Calculations on the (001) B1 hafnium mononitride surface (15.9 Å film) with PET-MAD-S 1.6 (machine-learned potential) yield a surface energy of 1.4 J/m².